Calculated properties

We ran HSE06 on r2SCAN geometries on a Zn atom (bonded to 4 O; 3.85 Å from the defect) at an O vacancy holding one H (charge -1; as H on metal; the missing O was bonded to 1 Ga and 3 Zn; nearest metals Zn at 1.7 Å, Ga at 1.9 Å, Zn at 1.9 Å, Zn at 2.0 Å and Zn at 3.5 Å) in amorphous Ga-Zn mixed oxide with a molar Ga-to-Zn ratio of 1:2 (remark: such values missed their lab check; a learned potential made the glass; it may ionize in a larger cell; metals trap two of the electrons, and in HSE06 such forms are almost never as stable as charge +1; the sign means little, as η is near 1) and found that its quadrupole coupling C_Q of ⁶⁷Zn is -40.7 MHz.